Simulation summary

amorphous InGaZnO4 (cooled at 3 K/ps), O atom (bonded to 1 In, 1 Ga and 2 Zn; to 1 In, 1 Ga and 1 Zn without the defect; 2.59 Å from the defect) at interstitial H (charge -1; as H on metal; nearest metals Zn at 1.8 Å, In at 1.9 Å, Zn at 2.5 Å, In at 3.4 Å and Zn at 3.5 Å)
functional: r²SCAN
remark: such values missed their lab check; a learned potential made the glass; usually not the lowest form at this charge; includes a lasting rearrangement of the glass
¹⁷O quadrupolar coupling constant C_Q: 4.18 MHz
quadrupolar asymmetry: 0.71